formula	symmetry	system	theory	remark	axial ⁹¹Zr hyperfine coupling b (A∥ = a + 2b) [MHz]
monoclinic zirconium(IV) oxide	No. 14	complex formed by Hf on the Zr site and N on the O site (HfZr–NO), charge +2, spin 1/2, on the O site with 3 Zr at a mean 2.09 Å, about C1 symmetry, nucleus: Zr with 7 O at 2.03 to 2.29 Å, 3.12 Å from the atom with the most spin	r2SCAN on HSE06 geometries	the isotropic part lacks core polarization; in a test radical the isotropic part was over 25% off the all-electron value	-2.95